Calculated properties

Formula & Space group & Case & Theory & Result \\
\hline
orthorhombic AlZr$_{4}$N$_{2}$ & Cmcm & - & DFT (r2SCAN) & minimum over directions of the phonon-limited resistivity ρ at 300 K (r2SCAN, with SOC correction if any) 21.99 μΩ-cm \\
hexagonal TiP & P6$_{3}$/mmc & spin-orbit: if heavy & DFT (r2SCAN) & minimum over directions of the phonon-limited resistivity ρ at 300 K (r2SCAN, with SOC correction if any) 24.39 μΩ-cm; resistivity along the most resistive direction divided by that along the least resistive (r²SCAN, any spin-orbit correction included) 1.46; r2SCAN Ziman electron-phonon resistivity at 77 K, SOC-corrected where applicable 2.09 μΩ-cm; r2SCAN phonon-limited temperature coefficient of resistivity α at 300 K with any correction for spin-orbit coupling 0.414 % per K; τ$_{Drude}$ (300 K, r2SCAN, SOC-corrected where applicable) 21.9 fs; unscreened plasma frequency ω$_{p}$ from the r²SCAN functional 2.86 eV \\
hexagonal InRhMg & P$\bar{6}$2m & - & DFT (r2SCAN) & minimum over directions of the phonon-limited resistivity ρ at 300 K (r2SCAN, with SOC correction if any) 9.99 μΩ-cm \\
hexagonal Mo$_{5}$SiP$_{4}$ & P$\bar{6}$m2 & spin-orbit: if heavy & DFT (r2SCAN) & minimum over directions of the phonon-limited resistivity ρ at 300 K (r2SCAN, with SOC correction if any) 12.70 μΩ-cm; resistivity along the most resistive direction divided by that along the least resistive (r²SCAN, any spin-orbit correction included) 1.43; r2SCAN Ziman electron-phonon resistivity at 77 K, SOC-corrected where applicable 1.44 μΩ-cm; r2SCAN phonon-limited temperature coefficient of resistivity α at 300 K with any correction for spin-orbit coupling 0.409 % per K; τ$_{Drude}$ (300 K, r2SCAN, SOC-corrected where applicable) 12.7 fs; plasma frequency (r2SCAN, with any SOC correction) 4.93 eV \\
tetragonal AlCu$_{5}$Ni$_{2}$ & P4/mmm & spin-orbit: if heavy & DFT (r2SCAN) & minimum over directions of the phonon-limited resistivity ρ at 300 K (r2SCAN, with SOC correction if any) 2.86 μΩ-cm; resistivity along the most resistive direction divided by that along the least resistive (r²SCAN, any spin-orbit correction included) 1.20; r2SCAN Ziman electron-phonon resistivity at 77 K, SOC-corrected where applicable 0.45 μΩ-cm; r2SCAN phonon-limited temperature coefficient of resistivity α at 300 K with any correction for spin-orbit coupling 0.370 % per K; τ$_{Drude}$ (300 K, r2SCAN, SOC-corrected where applicable) 32.6 fs; plasma frequency (r2SCAN, with any SOC correction) 6.83 eV \\
Cu3Si2 & R-3m & - & DFT (r2SCAN) & minimum over directions of the phonon-limited resistivity ρ at 300 K (r2SCAN, with SOC correction if any) 8.66 μΩ-cm \\
rhombohedral MgCa$_{2}$LiN$_{2}$ & R3m & spin-orbit: if heavy & DFT (r2SCAN) & minimum over directions of the phonon-limited resistivity ρ at 300 K (r2SCAN, with SOC correction if any) 7.62 μΩ-cm; resistivity along the most resistive direction divided by that along the least resistive (r²SCAN, any spin-orbit correction included) 81.03; r2SCAN Ziman electron-phonon resistivity at 77 K, SOC-corrected where applicable 0.99 μΩ-cm; r2SCAN phonon-limited temperature coefficient of resistivity α at 300 K with any correction for spin-orbit coupling 0.415 % per K; τ$_{Drude}$ (300 K, r2SCAN, SOC-corrected where applicable) 80.7 fs; plasma frequency (r2SCAN, with any SOC correction) 2.31 eV \\
orthorhombic La$_{2}$SiAs & Cmcm & - & DFT (r2SCAN) & minimum over directions of the phonon-limited resistivity ρ at 300 K (r2SCAN, with SOC correction if any) 46.01 μΩ-cm \\
cubic AlZnSc$_{2}$ & Fm$\bar{3}$m & spin-orbit: if heavy & DFT (r2SCAN) & minimum over directions of the phonon-limited resistivity ρ at 300 K (r2SCAN, with SOC correction if any) 21.28 μΩ-cm; resistivity along the most resistive direction divided by that along the least resistive (r²SCAN, any spin-orbit correction included) 1.00; phonon-limited electrical resistivity at 77 K from the Ziman formula 2.84 μΩ-cm; r2SCAN phonon-limited temperature coefficient of resistivity α at 300 K with any correction for spin-orbit coupling 0.375 % per K; τ$_{Drude}$ (300 K, r2SCAN, SOC-corrected where applicable) 17.9 fs; plasma frequency (r2SCAN, with any SOC correction) 3.58 eV \\
rhombohedral Zn$_{3}$Rh$_{8}$Si$_{5}$ & R3 & spin-orbit: if heavy & DFT (r2SCAN) & minimum over directions of the phonon-limited resistivity ρ at 300 K (r2SCAN, with SOC correction if any) 62.83 μΩ-cm; resistivity along the most resistive direction divided by that along the least resistive (r²SCAN, any spin-orbit correction included) 1.04; r2SCAN Ziman electron-phonon resistivity at 77 K, SOC-corrected where applicable 10.18 μΩ-cm; r2SCAN phonon-limited temperature coefficient of resistivity α at 300 K with any correction for spin-orbit coupling 0.366 % per K; τ$_{Drude}$ (300 K, r2SCAN, SOC-corrected where applicable) 7.3 fs; plasma frequency (r2SCAN, with any SOC correction) 3.22 eV \\
tetragonal ZrSc$_{4}$N$_{4}$ & I4/m & - & DFT (r2SCAN) & minimum over directions of the phonon-limited resistivity ρ at 300 K (r2SCAN, with SOC correction if any) 23.52 μΩ-cm \\
tetragonal Pd$_{6}$ZrSc & P4/mmm & spin-orbit: if heavy & DFT (r2SCAN) & minimum over directions of the phonon-limited resistivity ρ at 300 K (r2SCAN, with SOC correction if any) 6.29 μΩ-cm; resistivity along the most resistive direction divided by that along the least resistive (r²SCAN, any spin-orbit correction included) 1.25; r2SCAN Ziman electron-phonon resistivity at 77 K, SOC-corrected where applicable 0.95 μΩ-cm; r2SCAN phonon-limited temperature coefficient of resistivity α at 300 K with any correction for spin-orbit coupling 0.366 % per K; τ$_{Drude}$(300 K) 47.2 fs; unscreened plasma frequency ω$_{p}$ from the r²SCAN functional 3.92 eV \\